Nb₂TaTiSi₂ (#71) | r2SCAN+SOC (remark: doubtful: the cell and its end members may not have kept one structure) | ΔE_mix vs. I4/mmm NbTiSi and I4/mmm NbTaSi -8.922 meV atom⁻¹
Nb₄TaTi₃Si₄ (#12) | DFT-r2SCAN (remark: doubtful: the cell and its end members may not have kept one structure) | ΔE_mix vs. I4/mmm NbTiSi and I4/mmm NbTaSi -6.318 meV atom⁻¹